La₂Ga₂TeSe₃ (#6) by optPBE-vdW => E_f -1.38 eV atom⁻¹